DFT results

1. indium arsenide (InAs) (space group Pa-3), (001) slab, 11.3 Å thin film: DFT-PBE VBM depth below vacuum 4.75 eV; vs expt.: InAs (F-43m): ionisation energy 5.31 eV (photothreshold)
2. rutile GeO2 (space group P42/mnm), (100) surface, 11.1 Å film: PBE+D3(BJ) VBM depth below vacuum 8.35 eV
3. lithium tetrachlorogallate (LiGaCl4) (space group C2/m), nanosheet, 3 ML: DFT-r2SCAN VBM depth below vacuum 8.15 eV
4. (10-10)-oriented ThNa2F6 surface (space group P-62m), 5.2 Å thin film: DFT-PBEsol VBM depth below vacuum 7.57 eV
5. (110)-oriented ordered K0.5Na0.5H surface (space group P4/mmm), 15.4 Å thin film: DFT-PBEsol VBM depth below vacuum 3.63 eV
6. 3R-MoSe2 (space group R3m), sheet, 3 layers: rev-vdW-DF2 (remark: doubtful) VBM depth below vacuum 5.26 eV
7. (001)-oriented cubic rubidium borohydride surface (space group F-43m), 7.0 Å thin film: DFT-r2SCAN VBM depth below vacuum 6.88 eV
8. θ-Al2O3 (space group C2/m), (100) surface, 11.5 Å film: WC VBM depth below vacuum 7.06 eV